First-principles data

With r2SCAN+rVV10, we obtain for tetragonal Bi2Ta16HfCs [P4mm] a B0 of 122 GPa.

Calculations on cubic NbSc3C3 [Pm-3m] with r2SCAN yield a B0 of 182 GPa.

Calculations on Ca4SnSe2S3 [P4/nmm] with r2SCAN yield a B0 of 57 GPa.

With r2SCAN, we obtain for GaSb3O6 [P-1] a B0 of 30 GPa.